Compound	Case	Functional	Remark	Transition-state W–Cl bond length for the bond being broken [Å]	Imaginary frequency of the transition state (magnitude, rigid slab) [cm⁻¹]	net atomic Bader charges summed over the adsorbate in the transition state [e]	ZPVE correction to the forward barrier height [eV]
WSi2(112) surface reaction WCl5* → WCl4* + Cl* (tetragonal structure, Si-terminated slab, 14.5 at./nm² of preadsorbed Si)	surface cell area 1.24 nm²	rev-vdW-DF2	the search may have missed a lower arrangement of the layer	3.66	16	-1.40	-0.01